Calculated properties

HfPd2Si4Ta (Pm) / TPSS / electronic DOS in a window of about ±0.2 eV centered on the Fermi energy 0.314 states/eV per atom
NiRhRu2 (P3m1) / PBEsol / electronic DOS in a window of about ±0.2 eV centered on the Fermi energy 1.246 states/eV per atom
CNb2Sb (P63/mmc), at the lattice parameters of Nb2CAs / SCAN / electronic DOS in a window of about ±0.2 eV centered on the Fermi energy 0.345 states/eV per atom
NiSi4Ti (R-3m), uniaxial [1-100] strain of -1.5% / PBEsol / electronic DOS in a window of about ±0.2 eV centered on the Fermi energy 0.342 states/eV per atom / strain energy E_s 1.626 meV atom⁻¹ / σ (uniaxial, tension positive) -2.310 GPa